formula	symmetry	theory	calculated bandgap [eV]
Mg2CuCd	Fm-3m, No. 225	PBE	0.00